r2SCAN, with independent particles gives HoGa [Cmcm] (gap: HSE06, wavelength: 210, period: 100, width: 30, height: 150) a film's refractive index n at 210 nm of 1.73 and a film's extinction coefficient k at 210 nm of 2.45.